Simulation summary

Task: estimate the DFT-HSE06 result for Ca1 Co1 Ga1 La1 (space group #216) (remark: not the ground state).
Answer: magnetic moment 0.40 μB per atom

Q: What does HSE06+D3(BJ) give for N2 S6 V1 (space group #146) (+0.75% biaxial strain in the (0001) plane)?
A: The calculated electronic band gap is 0.00 eV.

Task: estimate the DFT-HSE06 result for L21 ZrPd<sub>2</sub>Al (+2% biaxial strain in the (001) plane).
Answer: average electron speed at the Fermi level 4.909 10⁵ m/s, total energy per atom referenced to zero strain 4.247 meV atom⁻¹ and avg. in-plane stress (+ = tension) 2.175 GPa

Task: estimate the DFT-HSE06 result for Br4 Cl2 Cs2 Te1 (space group #139) (remark: without LO-TO splitting).
Answer: highest phonon wavenumber at q = 0 (without LO–TO splitting) 259 cm-1

Q: What does DFT-r2SCAN give for In2 Nb1 Rh3 (space group #123)?
A: The heat of formation is -0.49 eV per atom.

Q: What does optPBE-vdW give for ZrVBr6 (space group P-31m) (remark: doubtful)?
A: The CBM effective mass is 0.87 mₑ.

Task: estimate the HISS result for C1 Mo1 Ti2 (space group #12).
Answer: cell volume per atom 12.9 Å^3/atom

Task: estimate the DFT-r2SCAN result for Sr2Cu (space group Fm-3m) (remark: doubtful: the average over energy may be far from the value at the Fermi level itself, and can even change the other way).
Answer: N(E) within ~0.2 eV of E<sub>F</sub> 1.044 states/eV per atom

Task: estimate the DSH result for VNO2F6 (space group Cmmm) (at 2 GPa).
Answer: calculated electronic band gap 7.98 eV

Q: What does DFT-PBEsol give for Al2PSb (space group Pmc21) (+0.5% biaxial strain in the (001) plane)?
A: The frequency of the lowest Γ-point optical mode (negative values denote imaginary frequencies) is 50.46 cm-1, the average κ<sub>L</sub> at 300 K is 24.06 W/(m K) and the orientation-averaged phonon thermal conductivity at 300 K for isotopically pure material is 24.36 W/(m K).

Q: What does DFT-HSE06 give for Nb1 Pt2 (space group #63)?
A: The calculated electronic band gap is 0.00 eV.

Q: What does DFT-PBEsol give for Au1 Nb6 Ta1 (space group #200)?
A: The Hill shear modulus is 70.01 GPa, the Young's modulus (Voigt–Reuss–Hill average) is 187.6 GPa, the second-order elastic constant C<sub>11</sub> is 309.0 GPa, the second-order elastic constant C<sub>12</sub> is 138.2 GPa, the second-order elastic constant C<sub>44</sub> is 61.28 GPa and the Poisson's ratio (Voigt–Reuss–Hill average) is 0.340.